DFT results

* ordered Hf0.5Zr0.5Mn2 (F-43m), parallel spins: WC density of electronic states g(E) within roughly 0.2 eV on either side of the Fermi level 1.023 states/eV per atom, spin polarization around the Fermi energy 39.49 %, largest atomic spin magnetic moment 0.817 μB
* YBi2S4Cl (C2/m), under an applied pressure of 1 GPa: PBEsol atomic volume 23.1 Å3/atom
* In5N2Sb3 (Imm2), uniaxial [010] strain of +0.8%: PET-OMAD-S (machine-learned potential) energy difference ΔE with respect to the unstrained lattice 0.327 meV/atom, uniaxial stress (tension positive) 0.581 GPa
* Ni4Au3In3 (P2/m): MACE-MPA-0 (machine-learned potential) atomic volume 17.2 Å3/atom
* Al2InAs3 (Imm2), uniaxial [001] strain of +1%: LDA atomic volume 24.0 Å3/atom
* C6H8I2N2Ni (P2/c): SOGGA calculated minimum vertical band gap 0.764 eV
* Li2SOH2 (P1), P1 order with 58% unlike pairs: PBEsol electron band mass 0.51 mₑ
* InAuMg2S4 (Amm2): HSE06 calculated E_g 0.52 eV